Simulation summary

formula & system & theory & remark & O 1s XPS binding energy shift from the all-O average (initial-state approximation, mean of the 6 sites bonded to 2 Ga and 1 Zn) [eV] & O 1s XPS binding energy shift from the all-O average (initial-state approximation, mean of the 4 sites bonded to 2 Ga and 2 Zn) [eV] & O 1s XPS binding energy shift from the all-O average (initial-state approximation, mean of the 3 sites bonded to 1 Ga and 2 Zn) [eV] & O 1s XPS binding energy shift from the all-O average (initial-state approximation, mean of the 4 sites bonded to 1 Ga and 3 Zn) [eV] & O 1s XPS binding energy shift from the all-O average (initial-state approximation, mean of the 11 sites bonded to 2 In and 1 Ga) [eV] & O 1s XPS binding energy shift from the all-O average (initial-state approximation, mean of the 4 sites bonded to 2 In and 2 Ga) [eV] \\
\hline
amorphous InGaZnO4 (a-InGaZnO4) & 96 O atoms, defect-free, quenched sample 5 & DFT-r2SCAN & not checked against measurements; a learned potential made the glass & 0.19 & 0.05 & -0.45 & 0.16 & 0.02 & 0.45 \\